Calculated properties

Q: What does HISS give for a Si dangling bond (backed by three O) with added O near the interface of SiO2 on Si(001) (depth in a-SiO2 = 3.1 Å, relative to interface 1) (remark: one site in one model; shallow levels aren't counted; a lower structure may be missing; the defect moves or rebonds away from this site)?
A: The defect charge stable across the Si bandgap is -1 e.